Task: estimate the HSE06 on r2SCAN+rVV10 geometries result for La-substituted Pbca HfO$_2$ (antipolar orthorhombic), La/(all cations) = 6.25%, compensating O vacancy site fraction = 1.56% (epitaxially strained to the (111) plane of the polar phase at +2% biaxial strain, in its own lowest-energy orientation, single Hf$_{30}$La$_2$O$_{63}$ SQS) (remark: not checked against measurements).
Answer: HOMO energy relative to the polar Pca2_1 film, anion-aligned -0.04 eV and ΔE$_{CBM}$ vs polar Pca21 film (anion alignment) 0.67 eV

Task: estimate the DFT-r2SCAN result for vacancy-mediated migration of In in hexagonal WC (tungsten monocarbide) (P-6m2) (occupying the W lattice site, associated with a missing W atom) (remark: not checked against measurements).
Answer: solute–vacancy binding energy (positive = attractive) 0.85 eV